Calculated properties

Eu$_{2}$ZnGe$_{2}$OS$_{6}$ [P-42$_{1}$m, #113] | DFT-PBEsol (remark: in its own antiferromagnetic order) | magnetization M 0.00 μ_B/atom